Calculated properties

| Crystal | Case | Functional | Remark | Total-energy difference (strained minus stress-free cell) [meV per formula unit] | ⟨σ∥⟩ (tension positive) [GPa] |
|---|---|---|---|---|---|
| TiO₂ anatase | coherently strained (001) film, biaxial ε∥ = -1%, I41/amd symmetry | r2SCAN+rVV10 | not checked against measurements | 6.4 | -3.0 |